First-principles data

## Mg2Ti3NbSn2 (Pmm2, #25)
r²SCAN results
volume: 18.9 Å^3/atom

## MnRhO4 (P-421m)
r2SCAN+U results
volume: 9.8 Å^3/atom